DFT results

crystal	symmetry	case	method	remark	result
MoO2Br2* dissociation to MoO2Br* + Br* on O/Mo(321) with 10.8 O atoms/nm²	-	surface cell area 1.11 nm²	r2SCAN+rVV10//rev-vdW-DF2	the same calculation in rev-vdW-DF2 missed its lab check on clean surfaces' barriers; the layer rearranges into a higher form than its reference, and a lower one may exist	activation energy from the adsorbed reactant 0.63 eV; TS energy vs. gas-phase reactant -3.34 eV
wurtzite aluminum nitride	-	Na substituting for Al (Na_{Al}), charge -1, spin 1/2, about Cs symmetry, nucleus: Al with 4 N at 1.88 to 1.90 Å, 4.57 Å from the atom with the most spin, mean of 2 alike	DD-PBE0 on HSE06 geometries	the isotropic part lacks core polarization	isotropic hyperfine parameter a for ²⁷Al 0.64 MHz; b(²⁷Al) = (A∥ − A_iso)/2 1.37 MHz
luzonite Ga0.75Al0.25As	No. 215	Ta interstitial defect (Ta_{i}), ordered alloy	r2SCAN with HSE06 band edges	a lower state may be missing; spin-orbit coupling matters here, and is left out; less sure for a partly filled d or f shell; a charge may not be stable	acceptor level (0/-) above Ev 1.63 eV; acceptor level (0/-) below Ec 0.04 eV
polar orthorhombic (Pca21) ZrO2 with Sc on 12.5% of the cation sites and W on 6.25% of the cation sites	-	stress-free, one quasi-random Zr26Sc4W2O64 cell, uniform polarization reversal with the polar and spacer layers swapping roles	r2SCAN+rVV10	this method missed its lab check; another path to the same state is lower; real films switch at far lower fields	intrinsic coercive field from the maximum slope of the switching path, forward 9.3 MV/cm; intrinsic switching field from the maximum slope of the energy path, backward 12.0 MV/cm
Cl2 adsorbed on fluorinated bixbyite Y2O3(111), with 3.1 bridging F per nm²	-	coverage 0.52 per nm², intact	rev-vdW-DF2//r2SCAN+rVV10	not checked against measurements; partly dissociated, with a bond stretched by over 18%; at best metastable, as a reacted form is lower in r2SCAN+rVV10	adsorption energy (negative if bound) -0.84 eV
fluorine-doped 2H-MoSe2 (P63/mmc) at a doping level of 6.7×10²⁰ atoms/cm³ (2.08% Se-site substitution)	-	no SOC, bulk layered, periodic neutral dopants at the undoped r2SCAN+rVV10 lattice constants, m site	r2SCAN on r2SCAN+rVV10 geometries	not checked against measurements; another form is close in energy, and other methods may prefer it	fraction of the conduction band edge state on fluorine 0.9 %; CBM spin splitting (minority − majority) 0.006 eV
amorphous In-Zn-O with In:Zn = 1:1	-	O atom (bonded to 2 In and 2 Zn; 2.49 Å from the defect) at an O vacancy with one H 3.4 Å away (charge -1; as H on metal; the missing O was bonded to 3 In and 1 Zn; the metals nearest to the vacant site are Zn at 1.6 Å, In at 1.9 Å, In at 1.9 Å, In at 2.8 Å and In at 3.4 Å)	r2SCAN	not checked against measurements; a learned potential made the glass; it may ionize in a larger cell; metals trap two of the electrons, and in HSE06 such forms are almost never as stable as charge +1; without the cell's charged background, about 0.2 eV higher per unit of positive charge; with the core hole its sign may differ	initial-state contribution to the O 1s binding energy shift from the average over O atoms in the defect-free film 0.04 eV; initial-state O 1s core-level binding energy shift relative to the same atom in the defect-free structure 0.33 eV
the reactant complex of the gas-phase ligand exchange HfH(CH3O)3 + BH3 → HfH2(CH3O)2 + BH2OCH3	-	singlet	PBE0-D3(BJ)//ωB97X-D3(BJ)	not checked against measurements	enthalpy at 298 K with respect to the infinitely separated reactants -217.6 kJ/mol
silicon (100) surface in the 2×1 reconstruction with one hydrogen atom bonded to each dimer atom	-	surface Si atom (bonded to H and 3 Si, and to Co of the adsorbate; 0.1 Å below the adsorbate-free surface's top heavy atom) beside the adsorbed product of the step Si-H* + CoCp(CO)2 → Si-Co(CO)2* + CpH, at a coverage of 0.85/nm²	r2SCAN on r2SCAN+rVV10 geometries	the product may have lower forms	Bader charge on Si in the ground state 0.48 e; Bader charge on core-ionised Si, counting the hole's positive charge -0.89 e
amorphous In-Ga-O with In:Ga = 1:5	-	mean spectrum of 8 random O atoms, quenched structure 1, no defects, broadening of 1 eV, energy axis shifted so the ZnO peak matches experiment	r2SCAN with a full core hole	such values missed their lab check; a learned potential made the glass	leading-edge position of the O K-edge XAS at σ_abs = 0.25 Mb 532.64 eV; centroid energy of the O K-edge absorption spectrum between 528 and 548 eV 538.94 eV; energy of the 1st of 2 peaks in the oxygen K-edge X-ray absorption spectrum 534.7 eV; energy of the 2nd of 2 peaks in the O K-edge XANES 538.8 eV
gas-phase dissociation MoCl4(thf)2⁻ → MoCl3(thf)2 + Cl⁻	-	thf: tetrahydrofuran	ωB97M-V//ωB97X-D3(BJ)	not checked against measurements	dissociation energy (T = 0 K) 2.21 eV
Mo(110)/m-HfO2(010)/Mo(110) MIM stack	-	O atom (bonded to 2 Hf at 2.08 to 2.10 Å and 2 Mo at 2.15 to 2.23 Å; 2.9 Å from the defect's centre; 1.8 Å into the monoclinic HfO2(010) from the electrode's outer plane) at N on O's site (1.4 Å outside the electrode's outer plane) in a stack	r2SCAN	one small model of the interface	Bader charge on O in the ground state -1.33 e; number of extra electrons on the core-ionised atom in bands within approximately 1 eV of the Fermi level -0.02
homogeneous gas-phase protolytic reaction between TaCl5 and PH3 producing Ta(PH2)Cl4 and HCl	-	-	PBE0-D3(BJ)//ωB97X-D3(BJ)	the same calculation in ωB97M-V missed its lab check on activation energies; the saddle lies below the separated products	H(TS) − H(separated reactants) at 298 K on the singlet (S = 0) surface 73.0 kJ/mol
cubic tungsten	No. 223	A15 crystal, shear plane (001), shear direction [110], cell otherwise free to relax	r2SCAN	past the first instability in r2SCAN	relative volume change at 28% shear strain 1.9 %
hydroxylated α-Al2O3(0001) with a bridging OH density of 15.3 nm⁻²	-	band of the antisymmetric Ru-C stretch of CH bonded to two C and Ru (2 modes per cell) at the reacting site after the step O-H* + RuCp2 → O-Ru(C5H5)* + CpH, cell area 1.4 nm²	rev-vdW-DF2	such values missed their lab check in r2SCAN+rVV10; the product may have lower forms; less sure, as it couples to atoms that were held	intensity-weighted average harmonic wavenumber 440 cm⁻¹
cubic ruthenium monosilicide	No. 221	neutral Ru vacancy defect (v_{Ru}), Δμi ≤ 0 and vacancy E_f ≥ 0 as the only bounds on the rich limits, no limits from other compounds	RPBE on r2SCAN geometries	not checked against measurements	Ru-rich formation energy 1.13 eV; Si-rich formation energy 0.66 eV
α-cristobalite SiO2(101) with 4.9 Q3 silanols (single Si-OH) per nm²	-	reaction O-Sb(OEt)2* + H2O → O-Sb(OH)(OEt)* + EtOH (co-reactant's ligand exchange; following O-H* + Sb(OEt)3 → O-Sb(OEt)2* + EtOH; the grafted Sb is bonded to one O of the surface), 1.63 nm² surface cell	transition-state theory on RPBE//r2SCAN+rVV10	r2SCAN+rVV10 missed its lab check on barriers	log10 k (s⁻¹) for barrier crossing from the adsorbed state, 300 °C 6.0; log10 k (s⁻¹) for barrier crossing from the adsorbed state, 400 °C 7.0
a-In–Ga–Zn–O with cation ratio In:Ga:Zn = 1:2:1	-	O atom (bonded to 1 In, 1 Ga and 1 Zn at 1.84 to 2.07 Å), no defects, quench #7	HSE06 on r2SCAN geometries	such values missed their lab check; a learned potential made the glass	NQCC C_Q for ¹⁷O -4.01 MHz
zinc-blende ZnS	-	S antisite on the Zn site (S_{Zn}), total magnetization (μB): 0 for q = 0, 1 for q = -1	r2SCAN	a lower electronic state was found; one vibration describes it poorly; such values missed their lab check	electron–phonon coupling strength (Huang–Rhys factor) in charge state 0, from the geometry of charge state -1 44; effective vibrational quantum ħΩ at charge 0 along the generalized coordinate Q between charge states 0 and -1 17 meV; electron–phonon coupling strength (Huang–Rhys factor) in charge state -1, from the geometry of charge state 0 67; effective vibrational quantum ħΩ at charge -1 along the generalized coordinate Q between charge states 0 and -1 18 meV; luminescence band width at 0 K for capture of a hole by the defect with charge -1 0.23 eV
CH2CH2OH_ad on the iridium (111) facet already bearing Cp ligands at a surface density of 1.9 nm⁻²	-	surface cell area 1.61 nm²	r2SCAN+rVV10//rev-vdW-DF2	the same calculation in rev-vdW-DF2 missed its lab check on clean surfaces; the layer has a lower arrangement that the search missed; the clean surface's cell may differ in width	coverage-induced change in adsorption energy from the clean surface (positive if weaker) 0.24 eV
O vacancy with 2 N in place of 2 O beside it near the interface of Al2O3 on As-terminated In0.5Ga0.5As(001)	-	depth 1.0 Å into a-Al2O3 above interface 1, the upper In0.5Ga0.5As(001) face with As termination	r2SCAN	one site in one model; shallow levels aren't counted; includes a wider rearrangement of the stack; its depth differs with its charge	stable charge state across the In0.5Ga0.5As band gap 0.00 e
HBr adsorbed on bare WC(0001), ending in W	-	coverage 1.14 per nm², intact	r2SCAN+rVV10	at best metastable, as a reacted form is lower in r2SCAN+rVV10	adsorbate net charge from Bader analysis -0.01 e; work function shift upon adsorption -0.64 eV
amorphous HfO2 with 6.7 F atoms/nm²	-	surface Hf atom (bonded to 7 O, and to F of the adsorbate; 3.8 Å below the adsorbate-free surface's top heavy atom) beside intact adsorbed BF3, at a coverage of 0.84/nm²	HSE06 ΔSCF on r2SCAN+rVV10 geometries	its lab check passed, but had no case like this; one small patch, and a learned potential made the glass; the surface is metastable, as it has a lower form; its calibration, in a metal, may not carry over; less sure for a transition metal in a compound	Hf 4f7/2 BE (vs. E_vac of the adsorbate-free surface, one-point calibration to experiment) 22.60 eV
amorphous Ga-Zn-O with Ga:Zn = 1:5	-	Zn atom (bonded to 4 O; 3.57 Å from the defect) at interstitial H (charge +1; as a hydroxyl; nearest metals Zn at 2.3 Å, Zn at 2.5 Å, Zn at 2.5 Å, Zn at 2.6 Å and Zn at 2.7 Å)	HSE06 on r2SCAN geometries	such values missed their lab check; a learned potential made the glass	⁶⁷Zn quadrupolar coupling constant C_Q 15.7 MHz
C at an interstitial site near the interface between (0001)-oriented 4H-SiC and its Al2O3 overlayer	-	depth 5.4 Å into 4H-SiC measured from interface 2, the (000-1) C face of 4H-SiC facing Al2O3, 1 C and 2 Si bonding partners at charge +2, 4 Si at charge -2	HISS	one site in one model; its depth differs with its charge; the same calculation in HSE06 missed its lab check	trap energy ET − EV for the +2/+1 transition, with EV of 4H-SiC 1.02 eV; trap energy ET − EV for the 0/-1 transition, with EV of 4H-SiC 3.15 eV
4H-SiC	P63mc	Al on Si's site next to O on C's site, 4H polytype, charge 0, spin 1/2, on the hexagonal site of C and the quasi-cubic site of Si, about C1 symmetry, nucleus: O with 2 Si at 1.77 to 1.78 Å and 1 Al at 1.94 Å, part of the defect, 2.58 Å from the atom with the most spin	r2SCAN on HSE06 geometries	-	¹⁷O quadrupole coupling constant 4.74 MHz; ∫(ρ↑ − ρ↓) dV over the atom's Voronoi cell 0.104 electrons
MFM capacitor at V = 0 (film: Pca21 Hf0.5Zr0.5O2 (001), both electrodes: W (110))	-	8 cation planes thick, ordered alloy, bcc W strained to fit the film, single domain, polarization counted from cubic fluorite, with Si in place of all the outermost cations at its top interface	PBEsol on r2SCAN+rVV10 geometries	not checked against measurements; an interface reacted	average electron barrier of the two contacts, poled up minus poled down -0.51 eV
Ni atom inserted into amorphous GeSe	-	EF = E_CBM − Eg/2	r2SCAN	not checked against measurements; a learned potential made the glass	thermodynamically stable charge state 0.00 e
a-In–Ga–Zn–O with cation ratio In:Ga:Zn = 2:1:1	-	O atom (neighbours Ga at 1.87 Å (which has 4 O), Ga at 1.88 Å (4 O), Zn at 2.06 Å (4 O), In at 2.35 Å (6 O); 3.94 Å from the defect) at an O vacancy holding one H (charge +1; as H on metal; the missing O was bonded to 1 In and 2 Ga; nearest metals Ga at 1.7 Å, Ga at 2.2 Å, In at 2.3 Å, In at 3.0 Å and Zn at 3.4 Å)	HSE06 on r2SCAN geometries	such values missed their lab check; a learned potential made the glass	NQCC C_Q for ¹⁷O -2.74 MHz; EFG tensor asymmetry 0.44
the reaction CH3C(CH2)NH* → CH2C(CH2)NH* + H* on Hf/N-terminated HfN(100)	-	-	rev-vdW-DF2	this method missed its lab check	activation energy from the adsorbed reactant 1.21 eV
monoclinic gallium oxide	-	Ag substituting for Ga (Ag_{Ga}), charge 0, spin 1, on the Ga site with 6 O at a mean 2.00 Å, about Cs symmetry, nucleus: Ga with 6 O at 1.93 to 2.09 Å, 3.13 Å from the atom with the most spin, mean of 2 alike	DD-PBE0 on HSE06 geometries	the isotropic part lacks core polarization	A_iso(⁶⁹Ga) -15.3 MHz; b(⁶⁹Ga) (axial hf term, A∥ = a + 2b) 0.17 MHz
amorphous Ga-Zn-O with Ga:Zn = 1:1	-	O atom (bonded to 3 Ga at 1.86 to 1.92 Å), no defects, quench #6	HSE06 on r2SCAN geometries	such values missed their lab check; a learned potential made the glass	NQCC C_Q for ¹⁷O 5.75 MHz